| formula | space group | theory | remark | formation enthalpy [eV/atom] |
|---|---|---|---|---|
| PtRhAl2 | Fm-3m | MS2 | doubtful: it includes the strain energy of another functional's geometry | -0.98 |
| KNbS3 | R-3 | r2SCAN meta-GGA | - | -1.27 |
| CoGaS | Pmn21 | HSE06 hybrid DFT | - | -0.23 |
| Lu2InSe | R-3m | PET-MAD-S 1.6 (machine-learned potential) | - | -1.12 |
| Ag2CuSi | P4/mmm | MACE-MPA-0 (machine-learned potential) | - | 0.23 |
| SrAgZnSi2 | I-4m2 | SCAN | - | -0.33 |
| CaGeP2O8 | C2/m | MACE-MPA-0 (machine-learned potential) | - | -2.48 |
| AgInSb | Fmmm | HSE06 hybrid DFT | doubtful: it includes the strain energy of another functional's geometry | 0.08 |
| tungsten diphosphide (WP2) | C2/m | DFT-LDA | - | -0.50 |
| YTiPO | P4/nmm | SevenNet-l3i5 (machine-learned potential) | - | -1.94 |
| In3GaP3As | R3m | DFT-LDA | - | -0.23 |
| CaAg2Te2 | P-3m1 | mBEEF | - | -0.81 |
| Ga3Al3N5As | P3m1 | DFT (PBEsol) | - | -0.72 |
| Re2MoS5Se | Cm | rVV10 | - | -0.54 |
| Li2CuP | F-43m | PET-OMat-S (machine-learned potential) | - | -0.52 |
| Mg2Zn2S3Te | P3m1 | mBEEF | - | -1.03 |
| V2Pd | Fmmm | HSE06 hybrid DFT | doubtful: it includes the strain energy of another functional's geometry | -0.21 |
| Cs2K2AgAuSb2 | P-1 | r2SCAN meta-GGA | - | -0.57 |
| Pb2AuI7 | P-1 | r2SCAN meta-GGA | - | -0.66 |
| Hf3V3C5N | P4/mmm | HSE06 hybrid DFT | doubtful | -0.75 |
| Cu5AuGa2 | I4/mmm | DFT (PBEsol) | - | -0.09 |
| Nb2MoRu | P4/mmm | vdW-DF-cx | - | -0.24 |
| hexagonal Y2O2S | P-3m1 | RPA@r2SCAN | - | -3.58 |
| MgCd2Se3 | P3m1 | r2SCAN meta-GGA | - | -0.99 |